DFT results

Pb₂Si₂GeC₃ in Amm2 by r2SCAN → avg. distance from C to its 4 NNs 2.122 angstrom
AgSbS in Pnma, (100)-oriented surface, 6.2 Å film by HSE06 → calculated direct band gap 1.443 eV
TiTaCu in P4/nmm, (100)-oriented surface, 8.0 Å film by optB88-vdW → E_vac − EF 3.80 eV
MoSi2-type Ti2Pd in I4/mmm, Re substituting for Ti, 1 in 18 by r2SCAN → density of electronic states g(E) within roughly 0.4 eV on either side of the Fermi level 0.782 states/eV per atom
Y₃Si₄ in Cmcm by OFR2 → density of electronic states g(E) within roughly 0.4 eV on either side of the Fermi level 0.366 states/eV per atom
TaNb4Si3 in I4/mcm by PET-OMat-S (machine-learned potential) → formation energy per atom -0.63 eV per atom
La₃YBiSb₃ in Amm2 by PBEsol → calculated energy band gap 0.00 eV
Y₃RhPd₂Ga₃ in P-62m by HSE06 → density of electronic states g(E) within roughly 0.4 eV on either side of the Fermi level 0.558 states/eV per atom
Al4Ti3C6 in R-3m, neutral C vacancy (next to 3 Al and 3 Ti), 52-atom cell by r2SCAN → average outward relaxation of the first-neighbor shell around the defect 0.102 angstrom, largest displacement of a host atom 0.109 angstrom
CaBiS₂Cl in C2/m, (100)-oriented surface, 6.6 Å film by HSE06 → calculated energy band gap 2.22 eV
MnVP₂O₈F₂ in P-1, Mn_P⁰ center, 28-atom cell by r2SCAN → average outward relaxation of the first-neighbor shell around the defect 0.131 angstrom, largest displacement of a host atom 0.201 angstrom
NiAg₈ in I4/mmm, (110)-oriented surface, 12.0 Å film by PBEsol → E_surf 1.09 J/m^2
La2ScIr4Ga3 in C222 by PBEsol → density of electronic states g(E) within roughly 0.4 eV on either side of the Fermi level 0.574 states/eV per atom
Ba₂CoN₂ in I4/mmm, (001)-oriented surface, 19.0 Å film by SevenNet-0 (machine-learned potential) → E_surf 0.18 J/m^2
K₂Na₂ZnCd₃Bi₂Sb₂ in Cm by PBEsol → alloy formation enthalpy from the P3m1 parent compounds KNaCd₂BiSb and KNaZn₂BiSb 4.362 meV atom⁻¹
MgCo2B2 in I4/mmm by PBEsol → density of electronic states g(E) within roughly 0.2 eV on either side of the Fermi level 0.296 states/eV per atom
Ge₃Si₃N₈ in Cc, V_Ge⁰ center (site 1 of 3), 28-atom cell by r2SCAN → calculated largest eigenvalue gap in the neighborhood of the Fermi level 2.689 eV, calculated highest occupied to lowest unoccupied eigenvalue gap 0.500 eV
Hf₃TiS₄Se₄ in Pm by TASK → reciprocal of the direction-averaged inverse hole effective mass 0.322 mₑ
Ir₄CoAl₅ in P4/mmm by PBEsol → bulk modulus B 235 GPa
NiCu₃ in I4/mmm, Cu_Ni⁰ center, 32-atom cell by PBEsol → density of electronic states g(E) within roughly 0.4 eV on either side of the Fermi level 0.539 states/eV per atom
MnAg8 in I4/mmm by r2SCAN → total magnetic moment per atom 0.50 μB per atom
EuFe₂Si₂ in I4/mmm, (101)-oriented surface, 7.3 Å film by PBEsol → calculated energy band gap 0.00 eV
SrRuSn3 in I4mm by optB88-vdW (remark: doubtful: a reported test of magnetic order or of stability may not show what is said of it) → density of electronic states g(E) within roughly 0.4 eV on either side of the Fermi level 0.643 states/eV per atom
HfTaNb₂S₈, Te_S center (next to 2 Nb and 1 Ta) in a sheet, 1 in 24 by r²SCAN+SOC (remark: doubtful) → E_vac − EF 5.48 eV
Sr₂IrGa₂ in C2/m by PET-OMat-S (machine-learned potential) (remark: without LO-TO splitting) → highest optical phonon frequency at Γ 191 cm^-1
Sr₂CaLaNi₈ in R3m by SevenNet-0 (machine-learned potential) → bulk modulus B 89 GPa
SrReSi in P4/nmm by r²SCAN+rVV10 → density of electronic states g(E) within roughly 0.4 eV on either side of the Fermi level 0.745 states/eV per atom
Y₂SnC in R-3m, (11-20)-oriented surface, 5.4 Å film by SOGGA → density of electronic states g(E) within roughly 0.2 eV on either side of the Fermi level 0.595 states/eV per atom
SrTiF₆, (110)-oriented film, about 9 Å thick (on the ordered crystal's own axes), with Cl for the outermost F by HISS → IP 6.98 eV
Ta₂Si in Pnma, Ti_Ta center (10-fold site), 1 in 16 by PBEsol → density of electronic states g(E) within roughly 0.4 eV on either side of the Fermi level 0.347 states/eV per atom
NbMoAlC in P6₃mc, Al_Nb⁰ center, 32-atom cell, from the pure elements by PBEsol → E_form 1.54 eV
Sr₄Hf₃TiO₁₂ in P-1, F_O center (site 5 of 6), 1 in 24 by HSE06 (remark: doubtful) → net spin magnetic moment per cell 0.500 μ_B, largest single-site spin moment (m_max) 0.341 μ_B